r²SCAN run on CdAgBa3S3F3 (space group Pmm2), (012) surface (remark: may be polar) finished: surface energy = 0.66 J/m²
r²SCAN run on Hf3GeSi5 (space group F222) finished: density = 8.50 g/cm³, energy above competing phases = 103 meV/atom, cohesive energy = 5.61 eV/atom, states at Fermi level = 0.29 per eV per atom
the study of doping limits (r²SCAN, against HSE06's band edges) run on fergusonite yttrium niobate (space group C2/c) finished: n-type doping limit below the conduction-band bottom = 0.43 eV, p-type doping limit above the valence-band top = 1.25 eV
r²SCAN run on Cu3Bi2LuO3Se3 (space group Pmmn) finished: formation energy = -1.18 eV per atom
r²SCAN run on Ta8Zr3C7 (space group P-3m1) finished: calculated band gap = 0.00 eV
r²SCAN run on Ca2Sr2Ba2H7Cl4F (space group Pccm) finished: bulk modulus = 42 GPa
r²SCAN run on W2Ti2NaN5 (space group R-3m) finished: volume = 10.1 Å³ per atom
G₀W₀@r²SCAN (with r²SCAN's spin-orbit coupling added) run on CaBi2MgCdI2Br10 (space group C2), gap: G0W0, wavelength: 589, thickness: 500 finished: calculated band gap with spin-orbit coupling = 3.21 eV, calculated excess of the least direct gap over the band gap with spin-orbit coupling = 0.14 eV
HSEsol run on zinc blende cadmium selenide (space group F-43m) finished: calculated least direct gap = 1.41 eV, density = 5.68 g/cm³, energy above competing phases = -395 meV/atom [experimental value: band gap = 1.7 eV (sphalerite, 300 K, direct), density = 5.674 g/cm³ (sphalerite)]
r²SCAN run on Th5Ge3 (space group P63/mcm) finished: shear modulus = 42 GPa, Young's modulus = 108 GPa
HSE run on iron(III) oxide (Fe2O3) (space group Imm2) finished: calculated band gap = 3.82 eV [experimental value: Fe2O3 (α, corundum type, R-3c): band gap = 2.1 eV]
r²SCAN+rVV10 run on petzite AuAg3Te2 finished: shear modulus = 13 GPa, Young's modulus = 36 GPa